Computed values

Formula & Symmetry & Theory & Remark & Result \\
\hline
intermetallic BaAgInSn$_2$ & Imm2 & PET-MAD-S 1.6 (machine-learned potential) & - & arithmetic mean of the Voigt and Reuss shear moduli 20.24 GPa; Young's modulus (Voigt–Reuss–Hill average) 53.02 GPa; isotropic Poisson ratio (VRH) 0.310; isotropic aggregate V$_P$ 3.266 km s⁻¹; v$_t$ (polycrystal) 1.716 km s⁻¹; Debye temperature from elastic constants 186.2 K \\
intermetallic Mg$_2$AgAl & P6$_3$/mmc & EAM (force field) & - & arithmetic mean of the Voigt and Reuss shear moduli 15.17 GPa; Young's modulus (Voigt–Reuss–Hill average) 41.74 GPa; elastic constant C$_{11}$ 92.70 GPa; elastic constant C$_{12}$ 66.63 GPa; elastic constant C$_{13}$ 33.33 GPa; elastic constant C$_{33}$ 69.79 GPa \\
Ge3 Ru1 Si1 W1 & Cm & PET-OMAD-S (machine-learned potential) & - & arithmetic mean of the Voigt and Reuss shear moduli 102.6 GPa; Young's modulus (Voigt–Reuss–Hill average) 257.7 GPa; isotropic Poisson ratio (VRH) 0.255; isotropic aggregate V$_P$ 5.522 km s⁻¹; v$_t$ (polycrystal) 3.165 km s⁻¹; Debye temperature from elastic constants 430.9 K \\
Au1 C2 Hf4 Si1 & P$\bar{6}$m2 & PET-MAD-S 1.6 (machine-learned potential) & - & arithmetic mean of the Voigt and Reuss shear moduli 72.85 GPa; Young's modulus (Voigt–Reuss–Hill average) 188.7 GPa; elastic constant C$_{11}$ 258.3 GPa; elastic constant C$_{12}$ 90.23 GPa; elastic constant C$_{13}$ 119.5 GPa; elastic constant C$_{33}$ 207.6 GPa \\
lanthanum yttrium lithium sulfide (La$_2$Y$_3$LiS$_8$) & P1 & MACE-MPA-0 (machine-learned potential) & - & arithmetic mean of the Voigt and Reuss shear moduli 27.18 GPa; Young's modulus (Voigt–Reuss–Hill average) 71.35 GPa; max. Γ phonon freq. (computed cell) 296.9 cm⁻¹; isotropic Poisson ratio (VRH) 0.313; isotropic aggregate V$_P$ 4.766 km s⁻¹; v$_t$ (polycrystal) 2.489 km s⁻¹ \\
HfZr3P2 & I4mm & PET-OMAD-S (machine-learned potential) & - & arithmetic mean of the Voigt and Reuss shear moduli 60.84 GPa; Young's modulus (Voigt–Reuss–Hill average) 159.7 GPa; elastic constant C$_{11}$ 184.8 GPa; elastic constant C$_{12}$ 146.6 GPa; elastic constant C$_{13}$ 81.73 GPa; elastic constant C$_{33}$ 289.0 GPa \\
Hg1 Se1 Te2 Zn2 & Imm2 & Stillinger-Weber (force field) & - & arithmetic mean of the Voigt and Reuss shear moduli 20.18 GPa; Young's modulus (Voigt–Reuss–Hill average) 53.85 GPa; isotropic Poisson ratio (VRH) 0.334; isotropic aggregate V$_P$ 3.518 km s⁻¹; v$_t$ (polycrystal) 1.756 km s⁻¹; Debye temperature from elastic constants 192.8 K \\
barium nickel tin oxide (BaNi$_2$Sn$_2$O$_7$) & I4/mmm & SevenNet-0 (machine-learned potential) & not the ground state & arithmetic mean of the Voigt and Reuss shear moduli 65.07 GPa; Young's modulus (Voigt–Reuss–Hill average) 170.8 GPa; elastic constant C$_{11}$ 250.1 GPa; elastic constant C$_{12}$ 107.8 GPa; elastic constant C$_{13}$ 102.8 GPa; elastic constant C$_{33}$ 237.6 GPa \\